{"compound": "reaction Al(CH3CH(CH2)CH3)2(hfac)* → Al(CH3CH(CH2)CH3)(hfac)* + CH3CH(CH2)CH3* on Al/Cu-terminated η2-CuAl(001) (axes b < c < a)", "system": "hfac: hexafluoroacetylacetonate", "method": "RPBE//rev-vdW-DF2", "remark": "an earlier saddle may be higher", "Ea from the adsorbed reactant [eV]": 0.22, "Ea,app (from the gas-phase reactant) [eV]": -0.34}
{"compound": "the aqueous cleavage of the Si-N bond of Si(NH2)2(OH)-NH2 (a cluster model of silicon nitride) by H2F3⁻", "system": "3 further explicit waters, etchant at 1 mol/L, an alternative to the lowest path found, associative path", "method": "ωB97M-V/C-PCM//B3LYP-D4", "remark": "this method missed its lab check; ωB97M-V's Si-N barriers are far below those from measured etch rates", "ΔG‡ at 25 °C (maximum rise in G from the reactants or any prior minimum) [kJ mol⁻¹]": 30.0}
{"compound": "R-type (parallel) bilayer GaS sliding from the AbbA BccB state to the AbbA CaaC state", "system": "in-plane lattice strained -2% along both axes, site letters run upward, cations lowercase and anions uppercase", "method": "DFT (LDA)", "remark": "not checked against measurements", "a (fixed at the monolayer value for the given strain) [angstrom]": 3.462, "change in electrostatic potential difference across the slab (vacuum above minus vacuum below) [mV]": 49.8, "2D ferroelectric polarization (half the magnitude of the out-of-plane dipole change per area on switching) [pC/m]": 0.220, "potential energy barrier for sliding one layer over the other [meV per unit cell]": 11.55, "area-normalized sliding barrier [meV/Å²]": 1.113, "peak interlayer shear stress τ_max [MPa]": 283}
{"compound": "pristine m-ZrO2(-111)", "system": "ordered monolayer of the carboxylic acid C13H23F3O2 (R-COOH → RCOO* + H*, R = 12,12,12-trifluorododecyl, H* on a surface anion), Γ = 4.51 molecules nm⁻², 2/cell", "method": "r2SCAN+rVV10 on rev-vdW-DF2 geometries", "remark": "not checked against measurements", "energy change per molecule on reaction of the gas with the uncoated surface (negative if energy is released) [eV]": -2.94}
{"compound": "the second intermediate in the aqueous cleavage of the Si-N bond of Si(NH2)3-NH2 (a cluster model of silicon nitride) by HF2⁻", "system": "no further explicit waters, etchant at 1 mol/L, associative path; at this point: adduct", "method": "ωB97M-V/SMD//B3LYP-D4", "WBI of the Si–N bond to the leaving group": 0.42, "IAO partial charge of the central Si [e]": 1.76, "leaving N atom charge (IAO) [e]": -0.80, "new-bond Si–F Wiberg index": 0.46}
{"compound": "a bilayer of SnSSe (S-Sn-Se from the bottom) on GaSe in AbbA BaC stacking", "system": "sites lettered from the bottom, anions in capitals, strained to a common lattice", "method": "r2SCAN+rVV10", "remark": "not checked against measurements", "perpendicular distance between facing atomic planes of neighbouring layers [angstrom]": 3.173, "ΔV (top vacuum − bottom vacuum) [mV]": 216.6, "in-plane rigid-layer mode frequency [cm-1]": 14.8, "wavenumber of the rigid-layer breathing mode [cm-1]": 27.2, "Δne transferred from the lower to the upper layer [×10¹² cm⁻²]": 2.76}
{"compound": "cubic Y2O3", "space_group": "Ia-3", "system": "Ge on Y's site next to Ge on Y's site, charge +1, spin 1/2, on the Y site with 6 O at a mean 2.28 Å and the Y site with 6 O at a mean 2.28 Å, about C1 symmetry, nucleus: Ge with 3 O at 1.82 to 1.89 Å, part of the defect and with the most spin", "method": "PBEsol on HSE06 geometries", "remark": "this charge is never the stable one; the sign means little, as η is near 1", "⁷³Ge NQCC (eQV_zz/h) [MHz]": 14.5}
{"compound": "beta-Si3N4", "space_group": "P63/m", "system": "Al on Si's site next to a vacancy of N, on the N site with 3 Si neighbours at a mean 1.74 Å, net spin 1 μB at charge -1 and 0 μB at charge -2", "method": "DFT-r2SCAN", "remark": "the pair isn't bound at some charges; such values missed their lab check", "free-to-bound emission linewidth at 0 K (electron capture in charge state -1) [eV]": 0.57, "emission FWHM at 0 K for hole capture in charge state -2 [eV]": 0.57}